| compound | system | method | remark | isotropic hyperfine parameter a for In-115 [MHz] | principal value of A(¹¹⁵In) with the smallest magnitude [MHz] | principal hyperfine parameter A_ii of ¹¹⁵In (second largest in magnitude) [MHz] | principal value of A(¹¹⁵In) with the largest magnitude [MHz] |
|---|---|---|---|---|---|---|---|
| amorphous-phase InGaZnO4 | In atom (neighbours O at 2.10, 2.11, 2.13, 2.17 and 2.21 Å; nearest metal Zn at 3.16 Å; 5.15 Å from the defect) at an O vacancy holding one H (charge 0; as H on metal; the missing O was bonded to 1 In, 1 Ga and 1 Zn; nearest metals In at 1.9 Å, Zn at 2.0 Å, Ga at 2.3 Å, In at 2.8 Å and In at 3.5 Å) | LAK on r²SCAN geometries | not checked against measurements; a learned potential made the glass; it may ionize in a larger cell; the isotropic part lacks core polarization; this form is never the stable one in HSE06 | 168 | 166 | 166 | 172 |